At the r²SCAN level, a Zn atom (bonded to 4 O; 2.03 Å from the defect) at an O vacancy (charge +2; the missing O was bonded to 1 In, 1 Ga and 1 Zn; nearest metals Zn at 2.0 Å, In at 2.3 Å, Ga at 2.5 Å, Zn at 3.1 Å and In at 3.3 Å) in amorphous InGaZnO₄ generated with a cooling rate of 270 K/ps (remark: not checked against measurements; a learned potential made the glass; without the cell's charged background, about 0.2 eV higher per unit of positive charge; with the core hole its sign may differ) shows a Zn 1s BE shift (initial state only) vs. mean Zn BE of the defect-free film of 0.25 eV and an initial-state Zn 1s core-level shift (CLS) from the same atom's binding energy in the pristine structure of 0.49 eV.